Computed values

## CsICl₂(112̄0)/Zn₃Mo₂O₉(001) interface
r2SCAN+rVV10 results
separation work: 0.341 J m⁻²
minimum atom–atom distance between film and substrate: 2.28 Å
interface dipole barrier: -0.818 eV

## film of Rh(001) on CaSnO₃(001) (orthorhombic perovskite structure)
r2SCAN+rVV10 results
remark: this method failed a lab check: a work of adhesion's change between two substrates
ideal work of separation (W_sep): 2.21 J m⁻²
work of adhesion (capped at twice the metal surface energy): 2.21 J m⁻²
angle of contact: 106 deg

## NiAs/BeTe(001)
r2SCAN meta-GGA results
interfacial energy γ: 1.06 J m⁻²

## hexagonal YSi₂(101̄0)/InGaP₂(001) [zincblende (100)] interface
r2SCAN+rVV10 results
minimum atom–atom distance between film and substrate: 2.33 Å
interface dipole barrier: 0.589 eV

## Ia-3 Sc2O3(110) on Ia-3 Lu2O3(110)
r2SCAN+rVV10 results
separation work: 3.33 J m⁻²
minimum atom–atom distance between film and substrate: 2.08 Å
interface dipole barrier: 0.742 eV

## Fm-3m NaCl(110) on I4mm BaSrTi2O6(100) [perovskite (110)], fit 2
r2SCAN+rVV10 with HSE06 band edges results
valence band step from the substrate to the film: -1.87 eV
conduction band step from the substrate to the film: 1.51 eV

## Ag on ZnSe(001)
r2SCAN with HSE06 band edges results
remark: this method failed a lab check: a barrier's change between two contacts on one III–V crystal; this method failed a lab check: a barrier's change between two nitrides or other such compounds on Si or Ge
n-type Schottky barrier height: 1.31 eV
p-type Schottky barrier height: 0.978 eV
measured: Ag on ZnSe: Schottky barrier for electrons 1.21 eV (300 K, n-type)

## Al₀.₁₈₇₅Ga₀.₈₁₂₅N/Al₀.₅Ga₀.₅N interface (substrate: Al₀.₁₈₇₅Ga₀.₈₁₂₅N(0001))
HSE06 + SOC results
conduction band step from the first layer to the second layer: 0.361 eV
calculated band gap E_g of the first layer: 3.60 eV
calculated band gap E_g of the second layer: 4.20 eV

## PrB₆(111)/MgBr₂(0001) interface
r2SCAN+rVV10 results
remark: this method failed a lab check: work of separation
separation work: 0.254 J m⁻²

## P63/mmc Ti3AlC2(0001) on F-43m BAs(110)
r2SCAN+rVV10 with HSE06 band edges results
remark: this method failed a lab check: a barrier's change between two metals on one substrate
n-type Schottky barrier height: 1.18 eV
p-type Schottky barrier height: 0.577 eV

## P-6m2 WN(10-10) on P63mc AlN(10-10)
r2SCAN+rVV10 results
remark: this method failed a lab check: work of separation
separation work: 1.51 J m⁻²

## Fm-3m CaF2(110) on P63mc AlN(11-20)
r2SCAN+rVV10 with HSE06 band edges results
valence band step from the substrate to the film: -4.18 eV
conduction band step from the substrate to the film: -0.335 eV

## TiN(100)–SnS₂ monolayer interface
r2SCAN+rVV10 with HSE06 band edges results
remark: this method failed a lab check: a barrier's change between two contacts, against spectra
n-type Schottky barrier height: 0.133 eV
p-type Schottky barrier height: 2.33 eV

## MoB(001)/ZnF₂(100) stack
r2SCAN+rVV10 with HSE06 band edges results
remark: this method failed a lab check: a barrier's change between two metals on one substrate
n-type Schottky barrier height: 1.60 eV
p-type Schottky barrier height: 4.55 eV

## BaF₂(110)/hexagonal BN(0001) interface, lattice match 2
r2SCAN+rVV10 results
separation work: 0.304 J m⁻²
minimum atom–atom distance between film and substrate: 3.06 Å
interface dipole barrier: 0.152 eV

## ScSe(100)/Rb₂S(111) interface
r2SCAN+rVV10 results
remark: this method failed a lab check: work of separation
separation work: 0.218 J m⁻²

## Fm-3m LiCl(100) on P-3m1 Pd3P2S8(0001)
r2SCAN+rVV10 with HSE06 band edges results
valence band step from the substrate to the film: -0.868 eV
conduction band step from the substrate to the film: 4.50 eV

## Fm-3m KCl(100) on I4/mmm BaO2(001)
r2SCAN+rVV10 with HSE06 band edges results
valence band step from the substrate to the film: -1.45 eV
conduction band step from the substrate to the film: 1.29 eV

## P63/mmc Zr(0001) on P-3m1 HfS2(0001)
r2SCAN+rVV10 results
remark: this method failed a lab check: work of separation
separation work: 2.02 J m⁻²

## monoclinic MoO₂(010)/TiO₂(100) (P4₂/mnm) interface
r2SCAN+rVV10 results
remark: this method failed a lab check: work of separation
separation work: 2.05 J m⁻²

## La₂TiO₅(100)/NaCl(100) interface
r2SCAN+rVV10 results
separation work: 0.754 J m⁻²
minimum atom–atom distance between film and substrate: 2.15 Å
interface dipole barrier: 0.760 eV

## Ca₂BeN₂ in I4/mmm, partner: Ag(111)
r2SCAN meta-GGA results
r2SCAN work of adhesion to Ag(111): 0.71 J m⁻²
r2SCAN wetting ratio with Ag(111): 0.39
r²SCAN-calculated excess energy per unit area of the interface with Ag(111): 0.96 J m⁻²

## hexagonal Co(0001)/BiF₃(100) interface
r2SCAN+rVV10 results
remark: this method failed a lab check: work of separation
separation work: 0.828 J m⁻²

## Pna21 ZnSiN2(010) on R-3 SbI3(10-11)
r2SCAN+rVV10 with HSE06 band edges results
valence band step from the substrate to the film: -0.484 eV
conduction band step from the substrate to the film: 2.21 eV

## Ti₃O(0001)/GaSb(111)B interface, lattice match 2
r2SCAN+rVV10 results
minimum atom–atom distance between film and substrate: 2.70 Å
interface dipole barrier: -0.316 eV

## InTe(100)/AlN(0001)A stack, lattice match 2
r2SCAN+rVV10 with HSE06 band edges results
remark: this method failed a lab check: a barrier's change between two metals on one substrate
n-type Schottky barrier height: 2.61 eV
p-type Schottky barrier height: 3.03 eV

## Ni₃P(100)/MgO(100) stack, lattice match 2
r2SCAN+rVV10 with HSE06 band edges results
remark: this method failed a lab check: a barrier's change between two metals on one substrate
n-type Schottky barrier height: 3.31 eV
p-type Schottky barrier height: 3.38 eV

## ScNi₂(100)/AlN(101̄0) interface
r2SCAN+rVV10 results
remark: this method failed a lab check: work of separation
separation work: 3.09 J m⁻²

## monolayer PtSe2 on Ru(10-10)
r2SCAN+rVV10 results
remark: the sheet didn't stay whole
unrelaxed work of separation W_sep: 2.45 J m⁻²
interface distance d: 1.88 Å
work function Φ of the contact: 4.83 eV
change in vacuum level upon adsorption of the 2D material: 0.315 eV

## InAs₀.₉₃₇₅Sb₀.₀₆₂₅/In₀.₅Al₀.₅As₀.₉₃₇₅Sb₀.₀₆₂₅ interface (substrate: GaSb(001))
HSE06 + SOC results
conduction band step from the first layer to the second layer: 0.579 eV
valence band step from the second layer to the first layer: 0.0972 eV
calculated band gap E_g of the first layer: 0.208 eV
calculated band gap E_g of the second layer: 0.884 eV

## P21/m V2O5(001) on P42/nmc HfO2(101)
r2SCAN+rVV10 results
separation work: 0.558 J m⁻²
minimum atom–atom distance between film and substrate: 2.26 Å
interface dipole barrier: -0.0201 eV

## Au(111)/LiOH(001) stack
r2SCAN+rVV10 with HSE06 band edges results
remark: this method failed a lab check: a barrier's change between two metals on one substrate
n-type Schottky barrier height: 4.49 eV
p-type Schottky barrier height: 1.70 eV